* RuAl (P63/mmc), on the lattice of AgAl: DFT (LDA) density of states within about 0.2 eV of the Fermi level 1.121 states/eV per atom, mean Fermi velocity 3.310 10⁵ m/s